First-principles data

Compound	Case	Theory	Remark	Result
elementary step NH3* + O* → NH2* + OH* on W(110)	-	harmonic transition-state theory on optB88-vdW//rev-vdW-DF2	the same calculation in rev-vdW-DF2 missed its lab check on barriers	lg(k_rev/s⁻¹) at 300 °C, site-normalised, unit coverages 8.7
carbon-depositing step COH* → OH* + C* on silicon-terminated TaSi2(10-12)	-	harmonic transition-state theory on rev-vdW-DF2	this method missed its lab check on barriers; the surface itself rearranges	lg(k_rev/s⁻¹) at 300 °C, site-normalised, unit coverages -1.4
reaction Al(CH3CH(CH2)CH3)2(CH2CHCH2)* → Al(CH3CH(CH2)CH3)2* + CH2CHCH2* on Al/Co-terminated CoAl(110)	-	harmonic transition-state theory on r2SCAN+rVV10//rev-vdW-DF2	the same calculation in rev-vdW-DF2 missed its lab check on barriers; no saddle, as the path falls straight to the products; the slab's lower magnetic state isn't used	lg(k_rev/s⁻¹) at 300 °C, site-normalised, unit coverages 10.0; log10 of the fraction of gas-phase collisions with the surface that lead to reaction at 300 °C 0.0
MoCl2* → MoCl* + Cl* on Mo(110) precovered with 5.3 C/nm²	1.12 nm² cell	harmonic transition-state theory on rev-vdW-DF2	this method missed its lab check on clean surfaces' barriers; the surface itself rearranges; the layer rearranges into a higher form than its reference, and a lower one may exist; the layer has a lower arrangement that the search missed	lg(k_rev/s⁻¹) at 300 °C, site-normalised, unit coverages 4.2
elementary step Si2H6(ad) → SiH3SiH2(ad) + H(ad) on acac-modified Ru(0001) (ligand density 1.9 nm⁻²)	1.59 nm² cell, acac: acetylacetonate	harmonic transition-state theory on r2SCAN+rVV10//rev-vdW-DF2	the same calculation in rev-vdW-DF2 missed its lab check on clean surfaces' barriers; an adsorbate has partly split; an adsorbed state may be short-lived	lg(k_rev/s⁻¹) at 300 °C, site-normalised, unit coverages 11.6
reaction of adsorbed Ti(CH3)Cl3 with adsorbed AlI3 to give adsorbed Ti(CH3)Cl2 and adsorbed AlClI3 on Al-terminated γ-TiAl(110)	-	harmonic transition-state theory on r2SCAN+rVV10//rev-vdW-DF2	the same calculation in rev-vdW-DF2 missed its lab check on barriers; a bond is so stretched that an adsorbate may be little more than its pieces; the energy of spin polarization is rev-vdW-DF2's; the program warned about an electronic state; the path may rise further; only an estimate, as no saddle converged; the slab's lower magnetic state isn't used; a reactant or product has no intact minimum; further bonds break past the saddle	lg(k_rev/s⁻¹) at 300 °C, site-normalised, unit coverages 4.0
Mo(NH3)Cl5* → MoCl5* + NH3* on the Mo/N-terminated β-Mo2N(001) surface	-	harmonic transition-state theory on RPBE//rev-vdW-DF2	the program warned about an electronic state; only an estimate, as no saddle converged	lg(k_rev/s⁻¹) at 300 °C, site-normalised, unit coverages -7.5
reaction Al(C2H5)2* + RhCl3* → Al(C2H5)2Cl* + RhCl2* on the Al/Rh-terminated RhAl(110) surface	-	harmonic transition-state theory on RPBE//rev-vdW-DF2	no saddle, as the path falls straight to the products	lg(k_rev/s⁻¹) at 300 °C, site-normalised, unit coverages 4.7
reaction Ti(N(CH3)2)2(NH2)Cl* → Ti(N(CH3)2)2(NH2)* + Cl* on N/Ti-terminated TiN(100)	-	harmonic transition-state theory on rev-vdW-DF2	this method missed its lab check on barriers; a lower minimum than the products' lies just after the saddle	lg(k_rev/s⁻¹) at 300 °C, site-normalised, unit coverages 12.5
Nb(CO)4* dissociation to Nb(CO)3* + CO* on NbSi2(10-12)-Si	-	harmonic transition-state theory on optB88-vdW//rev-vdW-DF2	the same calculation in rev-vdW-DF2 missed its lab check on barriers	lg(k_rev/s⁻¹) at 300 °C, site-normalised, unit coverages 4.0
reaction Ti(CH3CH(CH3)O)2* → Ti(CH3CH(CH3)O)* + CH3CH(CH3)O* on Si-terminated C49-TiSi2(021) (axes a < c < b)	-	harmonic transition-state theory on rev-vdW-DF2	this method missed its lab check on barriers	lg(k_rev/s⁻¹) at 300 °C, site-normalised, unit coverages 6.1
the reaction hfac* + HCOOH* → Hhfac* + HCOO* on Ir(111)	Hhfac: hexafluoroacetylacetone (enol), hfac: hexafluoroacetylacetonate	harmonic transition-state theory on optB88-vdW//rev-vdW-DF2	the same calculation in rev-vdW-DF2 missed its lab check on barriers	lg(k_rev/s⁻¹) at 300 °C, site-normalised, unit coverages 8.8
dissociation of SiH2Cl* into SiHCl* and H* on Si-terminated hexagonal MoSi2(10-11)	-	harmonic transition-state theory on rev-vdW-DF2	this method missed its lab check on barriers; no saddle, as the path falls straight to the products	lg(k_rev/s⁻¹) at 300 °C, site-normalised, unit coverages 7.5
the reaction CH2NH2* → CHNH2* + H* on Si-terminated tetragonal WSi2(112)	-	harmonic transition-state theory on r2SCAN+rVV10//rev-vdW-DF2	the same calculation in rev-vdW-DF2 missed its lab check on barriers; the surface itself rearranges; the barrier may be too low, as DFT didn't follow the whole path	lg(k_rev/s⁻¹) at 300 °C, site-normalised, unit coverages 4.5
reaction Pt(CH3)(CO)2* → Pt(CH3)(CO)* + CO* on Si-terminated PtSi(011) (axes b < a < c)	-	harmonic transition-state theory on r2SCAN+rVV10//rev-vdW-DF2	the same calculation in rev-vdW-DF2 missed its lab check on barriers; a pose with a barely broken bond is lower	lg(k_rev/s⁻¹) at 300 °C, site-normalised, unit coverages 8.1
O3* → O2* + O* on Rh(111) precovered with 6.0 Cl/nm²	1.01 nm² cell	harmonic transition-state theory on rev-vdW-DF2	this method missed its lab check on clean surfaces' barriers; the saddle has no imaginary mode on a rigid slab; the saddle is mainly another motion than the bond's breaking	lg(k_rev/s⁻¹) at 300 °C, site-normalised, unit coverages -5.6; log10 of the reactive sticking probability at 300 °C, assuming no blocking by the layer 0.0
reaction Al(acac)I2* → AlI2* + acac* on Al-terminated θ-CuAl2(001)	acac: acetylacetonate	harmonic transition-state theory on optB88-vdW//rev-vdW-DF2	the same calculation in rev-vdW-DF2 missed its lab check on barriers; the surface itself rearranges; DFT didn't follow the whole path	lg(k_rev/s⁻¹) at 300 °C, site-normalised, unit coverages 4.1
H transfer from adsorbed CpH to the Al-terminated Al3Ti(110) surface to leave adsorbed Cp	-	harmonic transition-state theory on rev-vdW-DF2	this method missed its lab check on barriers; a lower minimum than the products' lies just after the saddle	lg(k_rev/s⁻¹) at 300 °C, site-normalised, unit coverages 6.2
the reaction SiI2OC(CH3)(CHC(CH3)(O))* → acac* + SiI2* on Co/Si-terminated CoSi(100)	acac: acetylacetonate	harmonic transition-state theory on r2SCAN+rVV10//rev-vdW-DF2	the same calculation in rev-vdW-DF2 missed its lab check on barriers; the barrier may be too low, as DFT didn't follow the whole path; the slab's lower magnetic state isn't used	lg(k_rev/s⁻¹) at 300 °C, site-normalised, unit coverages 3.9
CH2CHC(O)CHCHCHC(ads) → CH2CHC(O)CHCCHC(ads) + H(ads) on the Ni(111) surface	-	harmonic transition-state theory on RPBE//rev-vdW-DF2	-	lg(k_rev/s⁻¹) at 300 °C, site-normalised, unit coverages 7.8
the reaction SiI4* → SiI3* + I* on Si-terminated NiSi2(111)	-	harmonic transition-state theory on optB88-vdW//rev-vdW-DF2	the same calculation in rev-vdW-DF2 missed its lab check on barriers	lg(k_rev/s⁻¹) at 300 °C, site-normalised, unit coverages 2.4; log10 of the fraction of gas-phase collisions with the surface that lead to reaction at 300 °C 0.0
dissociation of cyclo[CH(SiH3)CHCHCHCH]* into cyclo[CH(SiH2)CHCHCHCH]* and H* on the Si-terminated (011) surface of MnP-type RhSi (axes b < a < c)	-	harmonic transition-state theory on rev-vdW-DF2	this method missed its lab check on barriers; the barrier may be too low, as DFT didn't follow the whole path; it probably has a faster way to split	lg(k_rev/s⁻¹) at 300 °C, site-normalised, unit coverages 3.6; log10 of the fraction of gas-phase collisions with the surface that lead to reaction at 300 °C 0.0
the reaction SiH2Cl2* → SiH2Cl* + Cl* on Co(0001)	-	harmonic transition-state theory on r2SCAN+rVV10//rev-vdW-DF2	the same calculation in rev-vdW-DF2 missed its lab check on barriers; it probably has a faster way to split; only an estimate, as no saddle converged; a reactant or product has no intact minimum	lg(k_rev/s⁻¹) at 300 °C, site-normalised, unit coverages -7.7
cyclo[CH(SiH)CHCHCHCH]* → cyclo[CH(Si)CHCHCHCH]* + H* on the Sc/Si-terminated ScSi(010) surface (axes c < a < b)	-	harmonic transition-state theory on r2SCAN+rVV10//rev-vdW-DF2	the same calculation in rev-vdW-DF2 missed its lab check on barriers	lg(k_rev/s⁻¹) at 300 °C, site-normalised, unit coverages 7.6